Si0.5Ge0.5(100)-p(2×2) (clean, buckled dimers), one impact of a neutral 50 eV Ar atom, incident at 55° from the normal, on a line that passes 1.65 Å from Ge at the top and 1.99 Å from Ge 1.5 Å below the top, slab at 0 K / RPBE on r²SCAN geometries (remark: not checked against measurements; not converged with the k-mesh; one trajectory, not a mean) / lasting energy change (of the relaxed slab and whatever left it, at rest, over the untouched slab and the free projectile) 2.59 eV
oxygen vacancy in amorphous InGaZnO4 (cooling rate 270 K/ps), sample #8, 168 atoms / DFT (r2SCAN) (remark: a learned potential made the glass; not checked against measurements; the RPA puts such levels lower in energy; corrected for the glass's own relaxation) / transition level below conduction band (+2/0, between each charge's most stable site) -0.10 eV
amorphous indium zinc oxide with an atomic In:Zn ratio of 2:1, In atom (neighbours O at 2.06, 2.12, 2.16, 2.29 and 2.38 Å; H at 1.87 Å; nearest metal In at 3.23 Å; 1.87 Å from the defect) at an O vacancy holding one H (charge +1; as H on metal; the missing O was bonded to 4 In; nearest metals In at 1.9 Å, In at 2.1 Å, In at 2.4 Å, In at 2.6 Å and In at 3.3 Å) / LAK ΔSCF on r²SCAN geometries (remark: not checked against measurements; a learned potential made the glass; without the cell's charged background, about 0.2 eV higher per unit of positive charge) / core-level In 3d binding-energy shift (relative to its element's mean in the defect-free film) -0.42 eV
Ge(100)-(2×1), with one H on each dimer atom, after adsorbing 4.7 HCl per nm², reaction HCl(g) → HCl(surface, split or whole), 1.28 nm² cell / RPBE//r²SCAN+rVV10 (remark: r2SCAN+rVV10 missed its lab check on metals; a rebuilt layer, which a real surface needn't reach) / mean reaction energy (from zero up to this coverage) -0.12 eV / mean reaction energy (from 3.1 per nm² up to this coverage) -0.18 eV
reaction Ti(N(CH3)2)3(Cp)* → Ti(cyclo[CCHCHCHCH])(N(CH3)2)3* + H* on Si-terminated C54-TiSi2(111) precovered with 17.6 Ti per nm², slab area 1.82 × 10⁻¹⁴ cm² per cell / RPBE//rev-vdW-DF2 (remark: the program warned about an electronic state; an adsorbed state may be short-lived) / activation barrier from the adsorbed reactant 0.13 eV
monoclinic HfO2 (space group P2_1/c, #14), Mg(Hf)–S(O), O site (3 × Hf, 2.04–2.14 Å), q = -2 / DFT (r2SCAN) / Bader charge of Hf (one atom 3.1 Å from the defect's centre, the higher in value of 2 sorts there) 2.63 e / Bader charge of Hf (one atom 3.2 Å from the defect's centre) 2.65 e / Bader charge of Hf (one atom 3.4 Å from the defect's centre) 2.54 e / Bader charge of O (one atom 3.4 Å from the defect's centre) -1.35 e / Bader charge of O (one atom 3.7 Å from the defect's centre) -1.35 e / Bader charge of Hf (one atom 3.9 Å from the defect's centre) 2.63 e
4H-SiC, Be(C), 4H polytype, charge +3, spin 1/2, on the quasi-cubic site of C, about C1 symmetry, nucleus: Si with 4 C at 1.87 to 1.89 Å, 3.07 Å from the atom with the most spin / DD-PBE0 on HSE06 geometries / net spin on the atom (in its Voronoi cell) 0.007 electrons
Mo3Si (space group Pm-3n, #223), vacancy-assisted Fe migration, substitutional on the Mo site, paired with V_Mo / PBEsol on r²SCAN geometries / magnetic moment of Fe (at the transition state) 0.69 μB
transition state of the gas-phase ligand metathesis of TaH3Cl2 with SiH4 yielding TaH4Cl and SiH3Cl, singlet pathway / ωB97X-D3(BJ) / Ta-Cl distance (breaking bond) 2.53 Å / Ta-Cl Mayer bond order (breaking bond) 0.54 / Si-H distance (breaking bond) 1.63 Å / Si-H Mayer bond order (breaking bond) 0.53 / Ta-H distance (forming bond) 1.88 Å / Ta-H Mayer bond order (forming bond) 0.40
amorphous indium zinc oxide with an atomic In:Zn ratio of 1:1, Zn atom (bonded to 4 O; 3.61 Å from the defect) at interstitial H (charge -1; as H on metal; nearest metals Zn at 1.6 Å, Zn at 1.6 Å, In at 2.9 Å, In at 2.9 Å and In at 3.2 Å) / DFT (r2SCAN) (remark: not checked against measurements; a learned potential made the glass; usually not the lowest form at this charge; includes a lasting rearrangement of the glass; without the cell's charged background, about 0.2 eV higher per unit of positive charge; with the core hole its sign may differ) / initial-state Zn 1s binding-energy shift (relative to its element's mean in the defect-free film) 0.04 eV / initial-state Zn 1s binding-energy shift (relative to the same atom without the defect) -0.31 eV
OH-terminated α-cristobalite SiO2(101) with 4.9 single Si-OH groups per nm², band of the Hf-O stretch of OH bonded to Hf (the higher in wavenumber of 2 such; one mode per cell) at the reacting site after the step Hf-O-H* + SiCl4 → Hf-O-SiCl3* + HCl (earlier: HfCl4 binds at O-H and loses Cl as HCl, then H2O replaces the grafted group's Cl with OH, releasing HCl (three times)), computational cell 1.6 nm² in area / r²SCAN+rVV10 (remark: the product may have lower forms) / share of the named motion in the band 67 %
bulk MnCl2 (space group R-3m), etch reaction MnCl2(s) + NMe3(g) → MnCl2(NMe3)(g) / RPBE//r²SCAN+rVV10 (remark: only r2SCAN+rVV10 has a lab check's verdict) / overall reaction energy per atom removed 0.16 eV
MgO (space group Fm-3m), B on Mg's site next to N on O's site, charge +1, spin 1/2, about Cs symmetry, nucleus: Mg with 5 O at 2.04 to 2.13 Å and 1 N at 2.25 Å, 2.25 Å from the atom with the most spin, mean of 2 alike / DD-PBE0 on HSE06 geometries (remark: this charge is never the stable one) / quadrupole coupling eQVzz/h of ²⁵Mg 4.51 MHz / net spin on the atom (in its Voronoi cell) 0.009 electrons
sapphire (Al2O3), C(O)–N(O), ground-state configuration in each charge state / hybrid DFT (HSE06) (remark: not checked against measurements) / relaxation volume (charge 0) 6.6 Å³
TaI5* + Si* → TaI4* + SiI* on TaSi2(10-12) (Si termination, precovered with 11.8 Si per nm²), slab area 1.53 × 10⁻¹⁴ cm² per cell / r²SCAN+rVV10//rev-vdW-DF2 (remark: the same calculation in rev-vdW-DF2 missed its lab check on clean surfaces' barriers; an adsorbed state may be short-lived; the surface itself rearranges; the barrier may be too high, as the path starts above the reactants' lowest state) / activation barrier from the separately adsorbed reactants 1.08 eV
amorphous indium zinc oxide with an atomic In:Zn ratio of 1:3, O atom (bonded to 1 In and 3 Zn; 3.12 Å from the defect) at an O vacancy with one H 2.1 Å away (charge -1; as H on metal; the missing O was bonded to 2 In and 2 Zn; the metals nearest to the vacant site are Zn at 1.7 Å, In at 2.0 Å, Zn at 2.3 Å, In at 2.6 Å and Zn at 2.6 Å) / HSE06 on r²SCAN geometries (remark: such values missed their lab check; a learned potential made the glass; it may ionize in a larger cell; metals trap two of the electrons, and in HSE06 such forms are almost never as stable as charge +1; the sign means little, as η is near 1) / quadrupole coupling C_Q of ¹⁷O -2.57 MHz
Si2CN4 (space group Aea2, #41), Bi(C) / G0W0@r²SCAN + r²SCAN relaxation energies (remark: spin-orbit coupling matters here, and is left out; the carriers may be the host's own; a charge may not be stable; the host's gap may be too narrow; not converged with the cell's size; not checked against measurements) / transition level above valence band (-1/-2) 5.22 eV
Ti adatom on freestanding 1L-WS2 (2H, biaxial strain ε = +2%) / dielectric-dependent range-separated hybrid r²SCAN (remark: such values missed their lab check) / transition level above valence band (+2/+1) 0.35 eV / transition level below conduction band (+2/+1) 2.07 eV / transition level relative to the vacuum level (+2/+1) -5.97 eV / transition level above valence band (+1/0) 1.06 eV / transition level below conduction band (+1/0) 1.36 eV / transition level relative to the vacuum level (+1/0) -5.26 eV
HCO on CO-precovered Ir(111) (3.9 CO/nm²), slab area 1.03 × 10⁻¹⁴ cm² per cell / rev-vdW-DF2 / shortest bond from adsorbate C to surface Ir 1.96 Å / shortest bond from adsorbate O to surface Ir 2.17 Å / C-H bond length within the adsorbate 1.11 Å / C-O bond length within the adsorbate 1.26 Å
I loss from TaI2* to give TaI* and I* on the Al-terminated (110) facet of Al3Ta already carrying 17.2 Al adatoms per nm², slab area 1.4 × 10⁻¹⁴ cm² per cell / RPBE//rev-vdW-DF2 (remark: the top lies below the separated reactants or products) / energy of the transition state less that on the clean surface, both relative to the gas 0.00 eV
amorphous indium gallium oxide with an atomic In:Ga ratio of 1:2, O atom (neighbours Ga at 1.82 Å (which has 4 O), Ga at 1.83 Å (4 O), In at 2.32 Å (5 O); 3.37 Å from the defect) at an O vacancy holding one H (charge +1; as H on metal; the missing O was bonded to 1 In and 2 Ga; nearest metals Ga at 1.9 Å, In at 2.2 Å, Ga at 2.3 Å, Ga at 3.1 Å and Ga at 3.7 Å) / LAK ΔSCF on r²SCAN geometries (remark: not checked against measurements; a learned potential made the glass; without the cell's charged background, about 0.2 eV higher per unit of positive charge) / core-level O 1s binding-energy shift (relative to its element's mean in the defect-free film) 0.14 eV
transition state of the gas-phase protolysis WH2Cp2 + PH3 → WH2(PH2)Cp + CpH, singlet channel, step 2 out of 2 / ωB97X-D3(BJ) / H-C distance (bond that the reaction forms) 1.69 Å / H-C Mayer bond order (bond that the reaction forms) 0.26
interstitial O near the interface of SiO2 on the polar faces of 4H-SiC, 4.6 Å into the 4H-SiC from interface 1, the Si face, (0001), of 4H-SiC against SiO2, bonded to 1 C + 1 Si at charge 0, bonded to 3 Si at charge -2 / hybrid DFT (HSE06) (remark: one site in one model) / net spin moment (charge state 0) 0.00 μB / length of the O atom's shortest bond, to C (charge state 0) 1.393 Å / intrinsic atomic orbital (IAO) charge of the O atom (charge state 0) -0.67 e
amorphous indium gallium oxide with an atomic In:Ga ratio of 3:1, O atom (bonded to 4 In; 2.61 Å from the defect) at an O vacancy holding two H (charge 0; as two H on metals; the missing O was bonded to 4 In; nearest metals In at 2.2 Å, In at 2.2 Å, In at 2.2 Å, In at 2.4 Å and In at 3.7 Å) / DFT (r2SCAN) (remark: not checked against measurements; a learned potential made the glass; with the core hole its sign may differ) / initial-state O 1s binding-energy shift (relative to its element's mean in the defect-free film) 0.07 eV / initial-state O 1s binding-energy shift (relative to the same atom without the defect) -0.06 eV
IrO2 (space group P4_2/mnm, #136), Rh interstitial migration / DFT (r2SCAN) (remark: not checked against measurements) / migration barrier (along [001]) 0.15 eV / migration barrier (in all three dimensions) 1.89 eV / solution energy at the highest saddle (against bulk Rh) 5.06 eV
dissociation of adsorbed SiCl4 into SiCl3* and Cl* on the Ni/Si-terminated (111) surface of NiSi at a Cp precoverage of 1.9 nm⁻², slab area 1.54 × 10⁻¹⁴ cm² per cell / RPBE//rev-vdW-DF2 (remark: the saddle is mainly another motion than the bond's breaking) / energy of the transition state relative to the gas-phase reactant 1.06 eV
planar-constrained hexagonal h-GaN with 33.3% of the cations replaced by Lu, pinned to the wurtzite polymorph's (0001) surface mesh, biaxial in-plane strain of -3%, cation disorder from a single Ga32Lu16N48 SQS / r²SCAN+rVV10 / effective coordination number of Ga 3.2 / mean bond length of Ga 1.877 Å / effective coordination number of Lu 4.1 / mean bond length of Lu 2.167 Å / effective coordination number of N 3.0 / mean bond length of N 1.931 Å
TiO2 (anatase, 16 f.u.) with Zn on 1 of the Ti sites and F on 2 of the O sites, lowest-energy configuration in the search, zero-stress geometry, symmetry P-4m2 / r²SCAN+rVV10 (remark: not checked against measurements) / shortest lattice constant 3.788 Å / middle lattice constant 3.788 Å / longest lattice constant 9.533 Å / volume per formula unit 34.20 Å³ / largest displacement from an ideal site 0.25 Å
SiF adsorbed on Rh(100) / RPBE//rev-vdW-DF2 (remark: the same calculation in rev-vdW-DF2 missed its lab check) / formation energy (against HF(g), SiH4(g) and H2(g)) -3.28 eV
ZrO2 (polar orthorhombic, No. 29) doped with Sc on 3.12% of cation sites and H on 1.56% of anion sites, fully relaxed Zr31ScO63H supercell, one special quasi-random structure / hybrid DFT (HSE06) (remark: not checked against measurements) / Hill bulk modulus 207 GPa / Hill shear modulus 107 GPa
Ru(0001) covered by a quarter monolayer of hcp-hollow O in a (2×2) structure, band of the antisymmetric Ti-O stretch of O bonded to three Ru and Ti (mixed with the Ru-O stretch of O bonded to three Ru and Ti; one mode per cell) at the reacting site after the step TiCl4 → TiCl3* + Cl*, computational cell 1.0 nm² in area / DFT (PBEsol) (remark: such values missed their lab check in r2SCAN+rVV10; the product may have lower forms) / harmonic wavenumber 512 cm-1
monoclinic ZrO2 (space group P21/c), Pd on Zr's site, net spin 1 μB at charge -3 and 0 μB at charge -4 / DD-r²SCAN (remark: it has rearranged away from the named sites; a lower electronic state was found; the host also self-traps holes; such values missed their lab check) / vertical emission energy if radiative (hole capture at charge -4) 3.16 eV